Calculated properties

CuCsO (space group Cmcm, No. 63), temperature: 300 by r²SCAN+U -> phonon thermal conductivity in the c direction at 300 K from the BTE with r2SCAN+U force constants 2.24 W/m-K
ZnCo2O4 (space group Fd-3m), temperature: 300 by r²SCAN+U+rVV10 -> phonon thermal conductivity in the c direction at 300 K from the BTE with r2SCAN+U force constants 63.81 W/m-K